Calculated properties

- monoclinic AlMg2SrBaLiN4 in P2_1/m, (12-1) facet: r²SCAN surface formation energy 0.72 J m⁻²
- rhombohedral Co18Ni14IrCu7 intermetallic in R3m: r²SCAN E_f 0.01 eV/atom
- Hf8Tl3Pb3B4Bi2 in Pmm2, no spin: r2SCAN+rVV10 E_f -0.46 eV/atom
- orthorhombic Ga3CoSi2O10 in P2_12_12: r²SCAN calculated energy gap 1.85 eV
- triclinic potassium yttrium tin selenide K3Y15Sn4Se14 in P-1: r²SCAN E_f -1.80 eV/atom
- Hf2TaO5N in P-1: HSE06 calculated energy gap 4.14 eV
- tetragonal Ag10TcP4O16F in I-4: r²SCAN density 5.92 g/cm³, energy relative to the most stable decomposition products 98 meV/atom, E_coh 4.26 eV/atom
- orthorhombic calcium copper magnesium oxide Ca24CuMg7O32 in Fmmm, (010) facet: r²SCAN surface formation energy 0.75 J m⁻²
- orthorhombic calcium germanide CaGe in Pnma: r²SCAN density 3.81 g/cm³, energy relative to the most stable decomposition products 16 meV/atom, E_coh 3.73 eV/atom, DOS at the Fermi level 0.31 per eV per atom
- trigonal La10O10TeSe4 in P-3m1: r²SCAN E_f -3.35 eV/atom
- tetragonal ordered RhIn0.5Ga0.5 in P4/mmm, (001) facet: r2SCAN+rVV10 vacuum work function 3.88 eV
- trigonal Co2Ni7 intermetallic in P-31m: r²SCAN density 9.25 g/cm³, energy relative to the most stable decomposition products 13 meV/atom, E_coh 4.67 eV/atom, DOS at the Fermi level 0.97 per eV per atom